Compound  System  Functional  Remark  Thermochemical threshold Eth(0 K) [eV]
the gas-phase dissociative ionization e⁻ + WOBr4 → WBr4 + O⁺ + 2 e⁻  -  ωB97M-V//ωB97X-D3(BJ)  not checked against measurements  19.40
appearance of H⁺ from gaseous GeH₂(NH₃) under electron impact (co-products: GeH(NH₃) + 2 e⁻)  -  CCSD(T)//ωB97X-D3(BJ)  not checked against measurements  16.63
gas-phase dissociative attachment (e + HONO → OH + NO⁻)  parent molecule: nitrous acid  ωB97M-V//ωB97X-D3(BJ)  not checked against measurements  1.95
the gas-phase dissociative ionization e⁻ + B(iPr)Cl2 → BCl2⁺ + iPr + 2 e⁻  -  r²SCAN-D4//ωB97X-D3(BJ)  not checked against measurements  11.28
gas-phase dissociative electron attachment e⁻ + Htfac → tfac⁻ + H  parent molecule: trifluoroacetylacetone (enol), tfac: the neutral radical of the trifluoroacetylacetonato ligand  PBE0-D3(BJ)//ωB97X-D3(BJ)  not checked against measurements  0.60
gas-phase DEA channel Mo(OAc)₂ + e⁻ → Mo(OAc) + OAc⁻  -  PBE0-D3(BJ)//ωB97X-D3(BJ)  not checked against measurements  2.26
electron-capture-induced dissociation of vapor-phase Te(OH) into OH and Te⁻  -  PBE0-D3(BJ)//ωB97X-D3(BJ)  not checked against measurements  0.68
gas-phase dissociative attachment (e + MoCl₃(NH₂) → NH₂ + MoCl₃⁻)  -  B2GP-PLYP-D3(BJ)//ωB97X-D3(BJ)  not checked against measurements  0.75
gas-phase dissociative ionization e⁻ + Mo(MeCp)(CO)2(NO) → Mo(CO)2(NO)⁺ + MeCp + 2 e⁻  -  ωB97M-V//ωB97X-D3(BJ)  not checked against measurements  11.65
the gas-phase dissociative electron attachment e⁻ + Hf(NMe2)2(NEtMe) → Hf(NMe2)(NEtMe) + NMe2⁻  -  B2GP-PLYP-D3(BJ)//ωB97X-D3(BJ)  not checked against measurements  3.40
gas-phase dissociative ionization e⁻ + n-C4H10 → C2H5⁺ + C2H5 + 2 e⁻  parent molecule: butane  CCSD(T)//ωB97X-D3(BJ)  -  11.79
the gas-phase dissociative electron attachment e⁻ + AlMe2(GeH3) → AlMe2 + GeH3⁻  -  CCSD(T)//ωB97X-D3(BJ)  not checked against measurements  1.42
gas-phase EI fragmentation pathway ZrF(OH)₃ + e⁻ → [ZrF(OH)₂]⁺ + OH + 2e⁻  -  B2GP-PLYP-D3(BJ)//ωB97X-D3(BJ)  not checked against measurements  12.28
ionizing electron–molecule collision e + Ga(AsH₃) → AsH₃ + Ga⁺ + 2e in the gas phase  -  r²SCAN-D4//ωB97X-D3(BJ)  not checked against measurements  6.43
dissociative ionization of gas-phase AsClBr₂ by electron impact to give AsClBr⁺ + Br + 2e⁻  -  CCSD(T)//ωB97X-D3(BJ)  not checked against measurements  10.99
the gas-phase dissociative electron attachment e⁻ + CoCl2(NH2) → CoCl2 + NH2⁻  -  r²SCAN-D4//ωB97X-D3(BJ)  not checked against measurements  1.40
dissociative electron attachment to gas-phase IrHCl₂ yielding H⁻ and IrCl₂  -  B2GP-PLYP-D3(BJ)//ωB97X-D3(BJ)  not checked against measurements  2.18
gas-phase NH₃⁺ formation via e⁻ + SiF(NH₃) → SiF + NH₃⁺ + 2e⁻  -  B2GP-PLYP-D3(BJ)//ωB97X-D3(BJ)  not checked against measurements  10.79
ion-pair production in the gas phase (e + AsH₂(OH) → AsH(OH)⁺ + H⁻ + e)  -  PBE0-D3(BJ)//ωB97X-D3(BJ)  not checked against measurements  10.63
dissociative electron attachment to gas-phase MoO₂F₂ yielding F⁻ and MoO₂F  -  PBE0-D3(BJ)//ωB97X-D3(BJ)  not checked against measurements  2.32
dissociative ionization of gas-phase IF₂ by electron impact to give IF⁺ + F + 2e⁻  -  ωB97M-V//ωB97X-D3(BJ)  not checked against measurements  12.44
appearance of I⁺ from gaseous SiHFBrI under electron impact (co-products: SiHFBr + 2 e⁻)  -  B2GP-PLYP-D3(BJ)//ωB97X-D3(BJ)  not checked against measurements  13.45
gas-phase dissociative electron attachment e⁻ + Hf(OMe)4(PH3) → Hf(OMe)4⁻ + PH3  -  PBE0-D3(BJ)//ωB97X-D3(BJ)  not checked against measurements  0.82
gas-phase dissociative ionization e⁻ + nBuNH2 → NH2CH2CH2⁺ (rearranged) + C2H5 + 2 e⁻  parent molecule: butylamine  ωB97M-V//ωB97X-D3(BJ)  -  8.90
gas-phase dissociative electron attachment e⁻ + InMe2(NSi2H6) → InMe(NSi2H6)⁻ + CH3  -  ωB97M-V//ωB97X-D3(BJ)  not checked against measurements  0.59
electron-attachment-induced fragmentation of vapor-phase HfHCl₂ into HfCl₂⁻ and neutral H  -  B2GP-PLYP-D3(BJ)//ωB97X-D3(BJ)  not checked against measurements  1.62
the gas-phase dissociative ionization e⁻ + ZnMe2(SMe2) → ZnMe(SMe2)⁺ + CH3 + 2 e⁻  -  r²SCAN-D4//ωB97X-D3(BJ)  not checked against measurements  7.95
the gas-phase ion-pair formation e⁻ + GeCl3(NCO) → GeCl3⁺ + NCO⁻ + e⁻  -  PBE0-D3(BJ)//ωB97X-D3(BJ)  not checked against measurements  8.92
gas-phase ion-pair formation e⁻ + IrCp(cod) → Ir(cod)⁺ + Cp⁻ + e⁻  cod: 1,5-cyclooctadiene  B2GP-PLYP-D3(BJ)//ωB97X-D3(BJ)  not checked against measurements  9.17
electron-attachment-induced dissociation of gaseous SiH into Si⁻ and a neutral hydrogen atom  -  r²SCAN-D4//ωB97X-D3(BJ)  not checked against measurements  1.48
ion-pair production in the gas phase (e + IrCl(OH) → Ir(OH)⁺ + Cl⁻ + e)  -  B2GP-PLYP-D3(BJ)//ωB97X-D3(BJ)  not checked against measurements  9.17
gas-phase dissociative ionization e⁻ + GaMe2(OPh) → GaMe2 + OPh⁺ + 2 e⁻  -  B2GP-PLYP-D3(BJ)//ωB97X-D3(BJ)  not checked against measurements  12.12